Crystal & Space group & Functional & Relative energy of the rock-salt structure [meV atom⁻¹] \\
\hline
zinc-blende MgSe & F$\bar{4}$3m & r2SCAN+rVV10 & -24 \\
LiAt & P6$_3$/mmc & r2SCAN+rVV10 & 0.0 \\
wurtzite AgBr & P63mc & r2SCAN & -30 \\